First-principles data

Formula & System & Theory & Remark & Isotropic ⁵¹V hyperfine coupling a [MHz] & Axial ⁵¹V hyperfine coupling b (A∥ = a + 2b) [MHz] \\
\hline
4H-SiC & defect pair of P incorporated on the Si sublattice and vanadium incorporated on the Si sublattice, 4H polytype, charge +1, spin 1/2, on the quasi-cubic site of Si and the quasi-cubic site of Si, about C1 symmetry, nucleus: V with 4 C at 1.95 to 2.00 Å, part of the defect and with the most spin & DD-PBE0 on HSE06 geometries & transition-metal guests' couplings missed their lab check; the orbital term is left out, and may be large & -59.1 & -79.8 \\